crystal, space group, theory, result
tetragonal intermetallic TaRh5Ga4, "P4/mmm, no. 123", r2SCAN, volumetric mass density 11.63 g/cm³; energy relative to the most stable decomposition products 16 meV atom⁻¹; cohesion energy 5.36 eV atom⁻¹; DOS(E_F) 0.33 per eV per atom
tetragonal Y5CS4, "I4/m, no. 87", PBEsol, volumetric mass density 4.95 g/cm³; energy relative to the most stable decomposition products 18 meV atom⁻¹; DOS(E_F) 0.35 per eV per atom
monoclinic Y5ScN6 (yttrium scandium nitride), "C2/m, no. 12", r2SCAN, volumetric mass density 5.62 g/cm³; energy relative to the most stable decomposition products 35 meV atom⁻¹; cohesion energy 6.41 eV atom⁻¹
hexagonal intermetallic LuCo2, "P63/mmc, no. 194", r2SCAN, volumetric mass density 10.97 g/cm³; energy relative to the most stable decomposition products -17 meV atom⁻¹; cohesion energy 4.79 eV atom⁻¹; DOS(E_F) 0.72 per eV per atom